tetragonal Cs$_{5}$CuO$_{2}$Te (P4/mmm, No. 123) by GGA-PBEsol -> calculated max. energy gap near E$_{F}$ 0.753 eV, calculated HOMO-LUMO gap 0.753 eV
Cs2PbGeBr6 (Fm-3m) by GGA-PBEsol -> calculated max. energy gap near E$_{F}$ 0.871 eV, calculated HOMO-LUMO gap 0.871 eV
rhombohedral TaIrCoAl (R3m, No. 160), neutral vacancy on the iridium sublattice (VIr), 32-atom supercell by HSE -> calculated max. energy gap near E$_{F}$ 0.488 eV, calculated HOMO-LUMO gap 0.000 eV, total spin magnetic moment of the cell 1 μB, largest single-site spin moment (m$_{max}$) 1.823 μB
RbPt2Se3 (R-3m), neutral Pt vacancy (4-fold site), 24-atom cell by HSE -> calculated max. energy gap near E$_{F}$ 0.583 eV
monoclinic ordered In$_{0.2}$Al$_{0.8}$P$_{0.6}$Sb$_{0.4}$ (Cm, No. 8), tin dopant on an antimony site (SnSb) (site 2 of 2), 1 in every 6 substituted by r²SCAN -> calculated max. energy gap near E$_{F}$ 0.672 eV, calculated HOMO-LUMO gap 0.000 eV
AlNaPO₄F (#15), Al(P)× center, supercell of 48 atoms by HSE -> calculated max. energy gap near E$_{F}$ 5.570 eV, calculated HOMO-LUMO gap 1.579 eV, total spin magnetic moment of the cell 2 μB, largest single-site spin moment (m$_{max}$) 0.757 μB
chalcopyrite AgInSe$_{2}$ by HLE17 -> calculated max. energy gap near E$_{F}$ 0.837 eV, calculated HOMO-LUMO gap 0.837 eV [experiment: band gap 1.24 eV (chalcopyrite, 300 K)]
α-B (R$\bar{3}$m, No. 166), substitutional beryllium impurity (BeB) (6-fold site), doped with 2.08% beryllium by PBE0 (remark: doubtful) -> calculated max. energy gap near E$_{F}$ 1.283 eV, calculated HOMO-LUMO gap 1.283 eV [experiment: undoped B (phase not stated): band gap 1.55 eV (298 K)]
tetragonal GeSe$_{2}$ (I$\bar{4}$2d, No. 122) by HSE -> calculated max. energy gap near E$_{F}$ 2.567 eV, calculated HOMO-LUMO gap 2.567 eV [experiment: GeSe2 (amorphous): optical gap 2.24 eV (298 K, approximate)]
tetragonal CdSnWO$_{6}$ (P4$_{2}$nm, No. 102) by HSE -> calculated max. energy gap near E$_{F}$ 3.586 eV, calculated HOMO-LUMO gap 3.586 eV
CdCrF6 (R-3) by LDA+U (remark: doubtful) -> calculated max. energy gap near E$_{F}$ 1.446 eV
BaW2O6 (C2/m), Cs substituting for Ba, 1 in 4 by rev-vdW-DF2 -> calculated max. energy gap near E$_{F}$ 1.575 eV, calculated HOMO-LUMO gap 0.000 eV